formula, symmetry, case, functional, remark, result
α-niobium subcarbide, "Pnma, No. 62", "r²SCAN geometry, b < c < a setting", PBEsol + Boltzmann transport with a constant mean free path, not checked against measurements, transverse orbital magnetoresistance ratio averaged over three axes for field times mean free path of 100 T nm 3.4 %; transverse orbital magnetoresistance ratio averaged over three axes for field times mean free path of 1000 T nm 87 %; three-axis-averaged longitudinal orbital magnetoresistance at Bλ = 100 T·nm 1.8 %; three-axis-averaged longitudinal orbital magnetoresistance at Bλ = 1000 T·nm 27 %
a-InGaZnO (In:Ga:Zn = 1:1:4), -, "O atom (bonded to 4 Zn; 3.73 Å from the defect) at interstitial H (charge -1; as a hydroxyl; nearest metals Zn at 2.5 Å, Zn at 2.5 Å, Zn at 2.5 Å, Zn at 2.6 Å and Zn at 3.1 Å)", DFT (r2SCAN), "not checked against measurements; a learned potential made the glass; metals trap two of the electrons, and in HSE06 such forms are almost never as stable as charge +1; without the cell's charged background, about 0.2 eV higher per unit of positive charge; with the core hole its sign may differ", "O 1s binding energy shift without final-state effects, relative to the O average in the defect-free film -0.42 eV; initial-state contribution to the O 1s binding energy shift, referenced to the same atom with no defect present -0.09 eV"
formation of the GeH(OH)2⁺/OH⁻ ion pair in electron collisions with free GeH(OH)3 molecules, -, -, r2SCAN-D4//ωB97X-D3(BJ), not checked against measurements, thermodynamic threshold (T = 0 K) 10.26 eV
"amorphous SiO2 with 4.1 OH per nm², carrying the product of O-H* + Ru(C6H6)(chd) → O-Ru(C6H6)(chd·H)*", -, "reaction Ru(C6H6)(chd·H)* + H2 → RuH(C6H6)(chd·H)* + H* (with that H on an atom that held the fragment, and then RuC12H16 leaves to the gas), lateral cell area: 1.45 nm²", r2SCAN+rVV10, not checked against measurements; a lower path may exist; one patch of a glass that a learned potential made; the precursor's own reaction is doubtful; the reference surface relaxed to a lower form; the slab has a lower form, reaction barrier from the adsorbed state 0.84 eV; TS energy relative to separated reactants 0.75 eV
gas-phase dissociative ionization e⁻ + Se(vinyl) → Se + C2H3⁺ + 2 e⁻, -, -, CCSD(T)//ωB97X-D3(BJ), not checked against measurements, thermodynamic threshold (T = 0 K) 11.75 eV
[Pb(NH2OH)2(H2O)3]²⁺(aq), -, "roughly square pyramidal, singlet, ligand bound by 1 O on N and 1 amine N, protonated at O on N and amine N; ligand, in any protonation state: hydroxylamine", ωB97M-V/SMD//B3LYP-D4 with no outer waters, -, Wiberg bond order from Pb to the ligand's O on N 0.37; Wiberg bond order between lead and the ligand's amine nitrogen 0.32; smallest Wiberg bond order among the Pb–OH2 bonds 0.13; maximum lead–water bond order (Wiberg) 0.21
"HfO2:In (Pca2₁, 6.25% cation-site substitution, 1.56% of O sites vacant for charge balance)", -, "(001)-oriented film at +2% biaxial strain, single Hf30In2O63 special quasirandom structure", DFT (r2SCAN), not checked against measurements, a 5.353 Å; unit-cell edge b 5.140 Å; lattice parameter c 5.022 Å
"Si(100)-(2×1), with one H on each dimer atom", -, "etch step (*O)2(*SiH)SiF + HF(g) → (*O)(*SiH)SiF2 + *OH (HF breaking the Si-O back bond; O inserted in two of its back bonds), 1.18 nm² cell", HSE06-D3(BJ)//r2SCAN+rVV10 with a ωB97M-V cluster correction, not checked against measurements, energy change on adsorption of the intact reactant (negative if bound) -0.33 eV; product energy relative to the separated reactants -0.48 eV
β-gallium(III) oxide, "C2/m, No. 12", "iron on the gallium site (Fe(Ga)), charge +1, spin 2, on the Ga site with 6 O at a mean 2.00 Å, about C1 symmetry, nucleus: Ga with 4 O at 1.82 to 1.90 Å, 3.32 Å from the atom with the most spin", hybrid DFT (HSE06), the ground state is unsure, ⁶⁹Ga quadrupolar coupling constant CQ 22.0 MHz; asymmetry of the EFG tensor 0.31; net unpaired spin inside the atomic Voronoi polyhedron 0.005 electrons; PAW-sphere s spin population of the atom 0.002 electrons; Np↑ − Np↓ in the atom's PAW sphere 0.003 electrons; integrated d spin density inside the atomic PAW sphere 0.001 electrons
HfZrO4, P-1, "Ge on Zr's site, an ordered alloy", G0W0 from r2SCAN + r2SCAN relaxation energies, the host's gap may be too narrow; the carriers probably lie mostly on the host's atoms; not converged with the cell's size; not checked against measurements, (0/-2) level relative to the valence band maximum 3.91 eV
otherwise bare In2O3(111) slab in the bixbyite structure carrying 10.1 adsorbed HBr per nm², -, lateral cell area of 1.78 nm², r2SCAN+rVV10, "a rebuilt layer, which a real surface needn't reach", "mean net atomic charge (Bader) before modification, surface O that gains 1 added H neighbours -1.26 e; q_O from Bader analysis, averaged over surface O with 1 bonded added H, after modification -1.27 e; average backbond length to In before the modification for surface O bound to 1 of the added H (intact backbonds only) 2.149 Å; mean interatomic distance along intact O–In back bonds in the modified surface, for surface O binding 1 added H 2.200 Å"
monoclinic ZrO2 (P21/c), -, "on a (111) polar-phase template at -1% epitaxial strain, each phase in its own minimum-energy orientation", DFT (LDA), not checked against measurements; the monoclinic phase is strongly distorted, film energy relative to the polar orthorhombic phase (Pca2_1) film 39.5 meV per formula unit